Computed values

[BEEF-vdW] trigonal HfZrBiSb(11-20) surface (P-3m1), 10.3 Å film: calculated band gap = 0.00 eV
[HSE06] tetragonal MoCo3Ni4(100) surface (I4/mmm), 5.2 Å film: calculated band gap = 0.00 eV
[HSE06] YZrAs (P4/nmm), (100) surface, 6.1 Å film: calculated band gap = 0.00 eV
[HSE12s] rhombohedral YI3 (R-3): calculated band gap = 3.96 eV
[HSE06] RuCu2Al3 (P4/mmm), (101) surface, 14.2 Å film: calculated band gap = 0.00 eV
[HSE06+D3] monoclinic InGa2Se3 (C2/m): calculated band gap = 1.91 eV
[HSE06] orthorhombic LiEuO2(100) surface (Pnma), 5.6 Å film (remark: doubtful): calculated band gap = 3.53 eV
[HSE06] rhombohedral Ru5Ni(10-10) surface (R32), 6.6 Å film: calculated band gap = 0.00 eV
[PBEsol+DMFT] tetragonal Ti2CoZn(110) surface (P4/mmm), 10.6 Å film: calculated band gap = 0.00 eV
[HISS] monoclinic Hf2Zr2SnS10 (C2/m): calculated band gap = 1.80 eV
[HSE06] orthorhombic Ir5Rh4(001) surface (Immm), 22.8 Å film: calculated band gap = 0.00 eV
[PBEsol] rhombohedral Pb3CdS2Se2(11-20) surface (R-3m), 10.4 Å film: calculated band gap = 0.55 eV
[HSE12s] tetragonal PrLiIn5 (P4/mmm): calculated band gap = 0.00 eV
[HSE06] Y3Au2Zn3, (010)-oriented slab, about 10 Å thick (on the ordered crystal's own axes): calculated band gap = 0.00 eV
[HSE06] orthorhombic MoIr2(001) surface (Cmcm), 10.9 Å film: calculated band gap = 0.00 eV
[HSE06] rhombohedral Pd2AgCuIn(11-20) surface (R3m), 7.2 Å film: calculated band gap = 0.00 eV